Task: estimate the DFT (PBEsol) result for InAl3O6 (space group R3).
Answer: ε(0) 12

Q: What does DFT (PBEsol) give for RbCl (space group Fm-3m) (cell parameters taken from RbBr)?
A: The ε(0) is 8.
Experiment gives unstrained RbCl (NaCl type, Fm-3m) a static permittivity of 5.

Q: What does DFT (PBEsol) give for cubic ZrO2?
A: The ε(0) is 40.
Measurements on ZrO2 (Fm-3m) find a static permittivity of 29.3 (cubic).

Task: estimate the DFT (PBE) result for ScAlGa2N4 (space group R3m).
Answer: ε(0) 52